| formula | system | functional | remark | result |
|---|---|---|---|---|
| ferroelectric Pca2_1 Hf0.5Zr0.5O2(001) film sandwiched between Al(110) electrodes under short-circuit conditions | 8 cation layers thick, ordered alloy, fcc Al strained to match the film, abrupt interfaces, single domain, polarization relative to cubic fluorite | PBEsol on r²SCAN+rVV10 geometries | the same calculation in HSE06 missed its lab check; the electrode is strained by up to 6.9%; an electrode reconstructed | electron barrier (interface that the polarization points away from) 0.82 eV; electron barrier (interface that the polarization points toward) 1.11 eV; hole barrier (interface that the polarization points away from) 3.24 eV; hole barrier (interface that the polarization points toward) 2.94 eV |
| gas-phase dissociative ionization e⁻ + MoCpCl(CO)3 → MoCpCl(CO)2⁺ + CO + 2 e⁻ | - | ωB97M-V//ωB97X-D3(BJ) | not checked against measurements; far from the other functionals | thermochemical threshold energy at 0 K 8.17 eV |
| the reaction MoI* → Mo* + I* on Si-terminated hexagonal MoSi2(10-11) | - | harmonic transition-state theory on rev-vdW-DF2 | this method missed its lab check on barriers; the surface itself rearranges; the saddle is mainly another motion than the bond's breaking | log10 of the forward rate constant in s⁻¹ (200 °C) 1.3; log10 of the forward rate constant in s⁻¹ (300 °C) 3.3; log10 of the forward rate constant in s⁻¹ (400 °C) 4.6; log10 of the backward rate constant in s⁻¹ (300 °C, per site at unit coverages) 8.6 |
| wurtzite Al0.83Sc0.17N with oxygen substituted on 12.5% of anion sites and a compensating cation-vacancy concentration of 4.17% of cation sites | 0 GPa, Al38Sc8N42O6 quasirandom supercell, single configuration, one polar domain | LDA | not checked against measurements | piezoelectric constant e33 2.46 C/m²; piezoelectric constant e31 -0.90 C/m²; piezoelectric constant e15 -0.30 C/m²; piezoelectric constant e31,f of a clamped film -2.25 C/m² |